formula; symmetry; case; method; remark; result
TiN (titanium(III) nitride); Fm-3m; ordered alloy with Sc substituting for 1 of 8 Ti atoms, neutral Ti7ScN8 cell of symmetry Fm-3m; RPBE; -; average lattice constant a (per host unit cell) 4.302 angstrom
In2O3 with an amorphous structure; -; "O atom (bonded to 4 In; 3.86 Å from the defect) at interstitial H (charge -1; as a hydroxyl; nearest metals In at 2.3 Å, In at 2.6 Å, In at 2.7 Å, In at 2.9 Å and In at 3.0 Å)"; LAK on r2SCAN geometries; "such values missed their lab check; a learned potential made the glass; metals trap two of the electrons, and in HSE06 such forms are almost never as stable as charge +1; includes a lasting rearrangement of the glass"; C_Q(¹⁷O) -1.70 MHz
amorphous indium gallium zinc oxide with an atomic ratio of In:Ga:Zn = 2:1:3; -; "Zn atom (bonded to 4 O; 3.68 Å from the defect) at an O vacancy holding one H (charge -1; as H on metal; the missing O was bonded to 2 In and 2 Zn; nearest metals In at 2.2 Å, In at 2.3 Å, Zn at 2.4 Å, Ga at 2.9 Å and Zn at 3.0 Å)"; r2SCAN meta-GGA; "such values missed their lab check; a learned potential made the glass; it may ionize in a larger cell; metals trap two of the electrons, and in HSE06 such forms are almost never as stable as charge +1; the sign means little, as η is near 1"; "C_Q (e²qQ/h) of ⁶⁷Zn -12.0 MHz; EFG asymmetry parameter η 0.92"
single Co adatom at an A step (with a square microfacet) of Rh(111); -; -; DFT (PBEsol); the same calculation in r2SCAN+rVV10 missed its lab check on metal adatoms; E_ads(step foot) relative to the gas-phase atom (negative = exothermic) -5.456 eV
polar Pca2_1 Hf0.5Zr0.5O2(001) slab between the Ta faces of two TaN(111) electrodes shorted together; -; monodomain ordered-alloy film 8 cation layers thick, rock-salt TaN strained into registry with it, atomically sharp interfaces, cubic fluorite taken as zero polarization, N added to the top interface at 1/2 per outermost cation, Pup state (toward the top electrode); r2SCAN+rVV10; "not checked against measurements; an electrode reconstructed; the film became distorted at an interface; an electrode reconstructed in the reference capacitor"; n-type Schottky barrier shift at the top interface with respect to the stoichiometric case -0.87 eV
the transition state for diffusion of F into the Si-terminated tetragonal MoSi2(112) surface; -; the most weakly bound atom of an adsorbed layer of 9.7 F atoms/nm² (8 per cell), with the others left on the surface, between its most stable site up to 2.15 Å deep and that 2.15 to 4.3 Å deep; rev-vdW-DF2; a whole plane shifted sideways, so it may depend on the slab's size; "maximum host-atom displacement induced by all F atoms in the cell 1.31 angstrom; elastic energy stored in the cell's host lattice by all its fluorine atoms 6.36 eV"
tantalum nitride Ta5N6; P6_3/mcm; Ca_i diffusion; PBEsol on r2SCAN geometries; "not checked against measurements; a lower path may be missing; may be a little too low, as the path may rely on the cell's periodic images"; "energy barrier for migration parallel to [001] 8.15 eV; dissolution energy of Ca at the rate-limiting saddle point (reference: bulk calcium) 8.03 eV"
CH3NH2 adsorbate on the Al/Ru-terminated RuAl(110) facet; -; -; r2SCAN+rVV10//rev-vdW-DF2; "the same calculation in rev-vdW-DF2 missed its lab check on binding energies; the slab's lower magnetic state isn't used"; "harmonic ΔG_ads at 200 °C, 10 Pa -0.10 eV; harmonic ΔG_ads at 300 °C, 10 Pa 0.15 eV; harmonic ΔG_ads at 400 °C, 10 Pa 0.39 eV"
thermal ALD of NiAl on Al-terminated NiAl(100) from Ni(dmap)2, then Al(CH3)3, then H2; -; doses: 10 Pa for 2 s then 100 Pa for 10 s then 100 Pa for 10 s, with 5 s purges, dmap: 1-dimethylamino-2-propoxide; a mean-field microkinetic model on optB88-vdW//rev-vdW-DF2 (worse than guessing on published processes); "this model missed its lab check; growth from the precursor alone may be false; the precursor already loosens a ligand as it lands; the model has no sink for the precursor's carbon, so any that stays limits growth; saturation is unsure, as dense layers rebuild the surface; unlimited, CVD-like growth from an endless supply of gas, off the film's composition, with solid C favoured; not yet steady"; "net number of Al atoms deposited per unit area per cycle at 100 °C 0.00 atoms/nm²; net number of Ni atoms deposited per unit area per cycle at 100 °C 19 atoms/nm²"
SiH2(NMe2)2 adsorbed on Si(111), with one H on each top Si atom; -; not dissociated, surface concentration 0.87E14 cm-2; ωB97M-V//r2SCAN+rVV10; not checked against measurements; adsorbate binding energy Eb (more negative = stronger binding) -0.50 eV
hydrogen–oxygen-vacancy complex in the vicinity of the Si(001)–SiO2 interface; -; d_int = 5.3 Å (in a-SiO2, from interface #1); HISS; "one site in one model; not checked against measurements"; energy change on passivation, with atoms exchanged with H2 molecules and the Fermi level at the centre of the silicon band gap (negative if energy is released) 0.92 eV
HfSiO4; I41/amd; Al on Si's site next to interstitial H, charge -1, spin 1/2, about C1 symmetry, nucleus: Hf with 8 O at 2.11 to 2.27 Å, 4.17 Å from the atom with the most spin; DD-PBE0 on HSE06 geometries; "this charge is never the stable one; the isotropic part lacks core polarization"; "¹⁷⁷Hf isotropic hyperfine parameter a_iso 11.5 MHz; ¹⁷⁷Hf anisotropic hyperfine parameter b (A∥ = a + 2b) 0.86 MHz"
the transition state of the gas-phase ligand exchange PtF6 + SiH3N(CH3)2 → Pt(N(CH3)2)F5 + SiH3F; -; triplet path, step 2 of 2; ωB97X-D3(BJ); -; net unpaired spin population on the atoms from the first reactant 0.41
hexagonal lanthanum sesquioxide; P-3m1; Ni dopant on a La site (Ni_La), charge 0, spin 3/2, about C3v symmetry, nucleus: Ni with 4 O at 1.86 to 1.94 Å, part of the defect and with the most spin; r2SCAN on HSE06 geometries; "transition-metal guests' couplings missed their lab check; the orbital term is left out, and may be large"; ⁶¹Ni anisotropic hyperfine coupling (A∥ − A_iso)/2 18.7 MHz
the gas-phase insertion CrO2Cl2 + SiCl2 → CrO2(SiCl3)Cl; -; -; ωB97M-V//ωB97X-D3(BJ); "this method missed its lab check on transition metals' reaction enthalpies; a species has a lower, rearranged form"; "ΔrH(298 K) -193.2 kJ/mol; reaction Gibbs energy ΔrG at 100 °C and 1 bar -131.7 kJ/mol; reaction Gibbs energy ΔrG at 200 °C and 1 bar -114.1 kJ/mol; reaction Gibbs energy ΔrG at 300 °C and 1 bar -96.5 kJ/mol; reaction Gibbs energy ΔrG at 400 °C and 1 bar -78.9 kJ/mol"
WH3Cl3 + SiH4 → WH4Cl2 + SiH3Cl (gas-phase ligand exchange); -; -; CCSD(T)//ωB97X-D3(BJ); not checked against measurements; ΔrH(298 K) 21.9 kJ/mol
CuAl2; I4/mcm; Mn-H pair (Mn on Cu's site and interstitial H), θ phase structure, 96-site supercell, 1.60 Å apart, sharing 3 host neighbours, H beside 3 Al; r2SCAN meta-GGA; -; shortest hydrogen-aluminum distance 1.83 angstrom
second transition state in the aqueous cleavage of the Si-O bond of Si(CF3)(OH)2-OSiH3 (a cluster model of a low-k film or a silane's monolayer) by acid hydrolysis with H3O⁺; -; "3 further explicit waters, etchant at 1 mol/L, associative path; at this point: H transfer"; ωB97M-V/SMD//B3LYP-D4; -; "Si-O Wiberg bond order (bond to the leaving group) 0.47; intrinsic atomic orbital (IAO) charge on the Si center 1.75 e; partial charge on the leaving oxygen from intrinsic atomic orbital analysis -0.91 e"
a bilayer of GaSe-type GaInS2 (S-In-Ga-S from the bottom) on ZrS2 sliding from AbC AbbA to AbC BccB stacking; -; sites lettered from the bottom, anions in capitals, strained to a common lattice; HSE06-D3(BJ) on r2SCAN+rVV10 geometries; not checked against measurements; "change in the electrostatic potential step (top vacuum minus bottom vacuum) -8.7 mV; reversible 2D polarisation P⊥ (half the absolute change in perpendicular dipole moment per unit area) 0.039 pC/m"
TS1 (Ge(OH)3-OGe(OH)3 + H3PO4, Ge–O cleavage, GeO2 cluster model, aq.); -; "6 further explicit waters, etchant at 1 mol/L, associative path; at this point: Ge-O forms"; B3LYP-D4/C-PCM; -; "length of the Ge–O bond to the leaving group 1.777 angstrom; imaginary frequency magnitude 103 1/cm; forming Ge–O bond distance 2.430 angstrom; bond angle between the attacking and departing groups 82 deg"
Co (cobalt metal); P6_3/mmc; (0001)[1-100] shear superimposed on a constant hydrostatic tensile stress of 2 GPa, other stress components relaxed, stress and strain relative to the hydrostatic state; RPBE; -; "true stress in shear at 1.4% strain 1.23 GPa; true stress in shear at 3.5% strain 2.98 GPa; true stress in shear at 5.2% strain 4.25 GPa; true stress in shear at 6.1% strain 4.71 GPa; true stress in shear at 7% strain 5.06 GPa; true stress in shear at 8.8% strain 5.17 GPa"
gaseous SiF3(hmds); -; name: (bis(trimethylsilyl)amino)trifluorosilane; binary-encounter-Bethe (BEB) theory on G0W0 levels//ωB97X-D3(BJ); not checked against measurements; "total electron-impact ionization cross section at 10 eV 0.00463 Å²; total electron-impact ionization cross section at 12 eV 0.524 Å²; total electron-impact ionization cross section at 15 eV 2.90 Å²; total electron-impact ionization cross section at 20 eV 9.85 Å²; total electron-impact ionization cross section at 30 eV 20.6 Å²; total electron-impact ionization cross section at 50 eV 29.7 Å²"
bilayer WSSe with the S–S interface (Se–W–S/S–W–Se) and AbA BcB stacking; -; strain: +4% biaxial, stacking order: bottom → top, anions: uppercase; r2SCAN+rVV10; not checked against measurements; "valence band edge Ev at the zone centre relative to the vacuum above the top surface -4.641 eV; layer-projected weight of the valence band maximum (VBM) on layer 1 from the bottom 46 %; layer-projected weight of the valence band maximum (VBM) on layer 2 from the bottom 54 %; CB edge position (K point) vs. top vacuum level -4.218 eV; fraction of the CBM state localized on layer 1 from the bottom 100 %; fraction of the CBM state localized on layer 2 from the bottom 0.00 %"
aqueous reaction of water with the SiGe model cluster GeH(SiH3)2-OH that breaks the Ge–O bond; -; in neat water with 3 additional explicit waters, associative route; LC-ωPBE-D3(BJ)/SMD//B3LYP-D4; this method missed its lab check; "ΔG‡(25 °C, largest rise from reactants or any earlier minimum) 103.2 kJ/mol; decadic logarithm of the Eyring–Polanyi rate per bond in s⁻¹ at 25 °C in neat water -5.3"
wurtzite ZnO co-doped with Na (8.33% of cation sites) and Sc (8.33% of cation sites); -; stress-free, Zn40Na4Sc4O48 SQS supercell, one configuration, monodomain; DFT (PBEsol); the same calculation in r2SCAN+rVV10 missed its lab check; "piezoelectric charge constant d33 17.4 pm/V; piezoelectric charge constant d31 -7.8 pm/V; piezoelectric charge constant d15 -12.4 pm/V; d33,f with in-plane substrate clamping, along c 8.11 pm/V"
interfacial N dangling bond backed by three Al, with F added, in Al2O3/Al0.25Ga0.75N(0001); -; 1.3 Å from the Al2O3/N-face Al0.25Ga0.75N(000-1) interface (interface 2), on the Al0.25Ga0.75N side; HISS; "one site in one model; a lower structure may be missing; the passivant doesn't stay bonded at the defect; the defect moves or rebonds away from this site; the same calculation in HSE06 missed its lab check"; "Et − Ev (0/-1), Al0.25Ga0.75N 1.67 eV; Et − Ev (-1/-2), Al0.25Ga0.75N 2.44 eV"
reaction of adsorbed MoCl4 with adsorbed Si to give adsorbed MoCl3 and adsorbed SiCl on Mo(321) pre-covered with 5.4 Si atoms per nm²; -; A = 1.11 nm²; r2SCAN+rVV10//rev-vdW-DF2; the same calculation in rev-vdW-DF2 missed its lab check on clean surfaces' barriers; transition-state energy relative to that on the clean surface, both referenced to the gas phase 2.44 eV
free-standing wurtzite (P6_3mc) ZnO(0001) slab with 6 cation layers; -; 2×2 cell (36 Å²), adsorbed ion pairs at 3 per cell, Cl⁻ on the positive face, H⁺ on the negative face; PBEsol on r2SCAN+rVV10 geometries; "not checked against measurements; unsure, as the film's gap is nearly or fully closed in r2SCAN+rVV10; includes the effect of the field from its faces' net charge"; "slab energy in excess of the bulk crystal and free HCl at 0 K, divided by the total area of both surfaces 0.312 J m⁻²; energy above the bulk hexagonal wurtzite phase (P63mc) plus free HCl at 0 K 58.7 meV per cation"
α-quartz SiO2(10-10) with 7.6 vicinal silanols per nm², after adsorbing 4.6 HCl per nm²; -; reaction HCl(g) → HCl(surface, split or whole), cell area 1.31 nm²; r2SCAN+rVV10; not checked against measurements; "average reaction energy from zero to this coverage -0.45 eV; mean reaction energy between 3.1 nm⁻² and this coverage -0.43 eV"
the aqueous cleavage of the Si-Ge bond of Si(OH)3-Ge(SiH3)3 (a cluster model of SiGe) by OH⁻; -; 3 further explicit waters, etchant at 1 mol/L, associative path; r2SCAN-D4/SMD//B3LYP-D4; "this method missed its lab check; the change with temperature is unreliable; ωB97M-V's barriers for Ge and SiGe are far above those from measured etch rates"; log₁₀(k_TST/s⁻¹) per bond (80 °C, [etchant] = 1 M) 3.9
gaseous AlH; -; name: aluminium monohydride; G0W0@ωB97X-D3(BJ)//ωB97X-D3(BJ); not checked against measurements; vertical ionization energy from occupied level 2 (counted from the HOMO, degenerate levels as one) 13.1 eV
amorphous indium gallium zinc oxide with an atomic ratio of In:Ga:Zn = 2:1:1; -; "O atom (neighbours Zn at 1.93 Å (which has 4 O), In at 2.14 Å (5 O), In at 2.16 Å (6 O), In at 2.47 Å (5 O); 2.23 Å from the defect) at an O vacancy holding one H (charge -1; as H on metal; the missing O was bonded to 3 In and 1 Zn; nearest metals In at 1.8 Å, In at 2.1 Å, Zn at 2.2 Å, In at 2.3 Å and Ga at 3.2 Å)"; r2SCAN meta-GGA; "not checked against measurements; a learned potential made the glass; it may ionize in a larger cell; metals trap two of the electrons, and in HSE06 such forms are almost never as stable as charge +1; without the cell's charged background, about 0.2 eV higher per unit of positive charge; with the core hole its sign may differ"; "initial-state contribution to the O 1s binding energy shift from the average over O atoms in the defect-free film -0.47 eV; O 1s binding energy shift without final-state effects, relative to the same atom in the absence of the defect 0.44 eV"